Calculated properties

## KMgBiI6 (P312), +1% biaxial strain in the (0001) plane
HSE06 results
calculated bandgap: 3.60 eV

## VMoO5 (P4/n)
PBEsol results
calculated bandgap: 0.00 eV
experiment: optical gap = 0.9 eV (direct allowed plot, lower of two edges, photoacoustic spectroscopy)

## NiIr2Se4 (C2/m), -2.4% uniaxial strain along [001]
LDA results
calculated bandgap: 0.00 eV

## Nb₆FeBi₂ (P-62m, hexagonal)
MS-B86bl results
calculated bandgap: 0.00 eV

## AgCo₄ (I4/m, tetragonal)
TASK results
calculated bandgap: 0.00 eV

## RhNi4 (I4/mmm), -1% biaxial strain in the (001) plane
r²SCAN results
calculated bandgap: 0.00 eV

## ordered NbS₀.₅Se₀.₅Te (P3m1, trigonal), -0.5% biaxial strain in the (0001) plane
HSE06 results
calculated bandgap: 0.00 eV

## Pt₃S₃Se₂Te (P3m1, trigonal)
LDA results
calculated bandgap: 0.00 eV

## Ru₂Sb₃ (R-3c, rhombohedral)
LDA results
calculated bandgap: 0.00 eV

## RhInCu₂ (Pmm2, orthorhombic), on the lattice of RhAgCu2
PBEsol results
calculated bandgap: 0.00 eV

## ScIn3AlN5 (Imm2), +2% biaxial strain in the (001) plane
HSE06 results
calculated bandgap: 1.56 eV

## ordered Au₂Cd₀.₅Hg₀.₅Br₄ (Amm2, orthorhombic)
HSE06 results
calculated bandgap: 2.41 eV

## Na₂LiCa₆N₃Se₃ (C2/m, monoclinic), +3% biaxial strain in the (100) plane
HSE06 results
calculated bandgap: 1.71 eV

## Ba₂CaTaO₆ (C2/m, monoclinic), +1% biaxial strain in the (001) plane, other dimensions held
r²SCAN results
calculated bandgap: 0.00 eV

## Sc₃Ir₂Zn (P4/mmm, tetragonal), on the lattice of Sc3Co2Zn
LDA results
calculated bandgap: 0.00 eV

## ScBiO₄ (Cmmm, orthorhombic), -0.5% biaxial strain in the (010) plane
r²SCAN results
calculated bandgap: 0.75 eV

## SbSe2 (C2/m), +3% biaxial strain in the (001) plane, other dimensions held
HSE06+D3 results
calculated bandgap: 1.34 eV

## MnNbO₃ (R-3c, rhombohedral)
r²SCAN results
calculated bandgap: 0.00 eV

## HfZrPdS₆ (P1, triclinic), +2% biaxial strain in the (010) plane
LDA results
calculated bandgap: 0.59 eV

## Cu₆AlSn (P-6m2, hexagonal)
LAK results
calculated bandgap: 0.00 eV

## WIr2Co (I4/mmm), spins parallel
WC results
calculated bandgap: 0.00 eV

## Sr3Zn2Sn2 (Immm), +3% biaxial strain in the (001) plane
r²SCAN results
calculated bandgap: 0.00 eV

## ScHf3C2Te2 (P-6m2)
HSE06 results
calculated bandgap: 0.00 eV

## MoCoPt₂ (Pmm2, orthorhombic), spins parallel
HISS results
calculated bandgap: 0.00 eV